Calculated properties

Compound	Symmetry	Method	Volume [Å^3/atom]
tetragonal Ba2NbSnO6	P4/mmm, tetragonal	GGA-PBEsol	15